According to HSE06, a nickel substitutional in diamond (C) (charge 0, spin 1, about C3v symmetry, nucleus: C with 3 C at 1.51 Å and 1 Ni at 1.77 Å, 1.77 Å from the atom with the most spin) has an isotropic ¹³C hyperfine coupling a of -11.0 MHz, an axial ¹³C hyperfine coupling b (A∥ = a + 2b) of -2.30 MHz, a net spin on the atom (in its Voronoi cell) of -0.041 electrons, a net s spin on the atom (in its PAW sphere) of -0.004 electrons and a net p spin on the atom (in its PAW sphere) of -0.036 electrons.
According to r²SCAN on HSE06 geometries, magnesium substituting for silicon paired with sulfur substituting for carbon in 4H-SiC in No. 186 (4H polytype, charge +1, spin 1/2, on the quasi-cubic site of C and the quasi-cubic site of Si, about C1 symmetry, nucleus: C with 3 Si at 1.85 to 1.87 Å and 1 Mg at 2.10 Å, with the most spin) (remark: in a test radical the isotropic part was over 25% off the all-electron value) has an isotropic ¹³C hyperfine coupling a of 61.6 MHz and an axial ¹³C hyperfine coupling b (A∥ = a + 2b) of 40.1 MHz.
According to DD-PBE0 on HSE06 geometries, C on O's site next to Mg on Al's site in alpha-Al2O3 in R-3c (charge 0, spin 1/2, about C1 symmetry, nucleus: C with 1 O at 1.57 Å and 3 Al at 1.94 to 2.05 Å, part of the defect and with the most spin) has an isotropic ¹³C hyperfine coupling a of 69.6 MHz, an axial ¹³C hyperfine coupling b (A∥ = a + 2b) of 73.5 MHz and a net spin on the atom (in its Voronoi cell) of 0.713 electrons.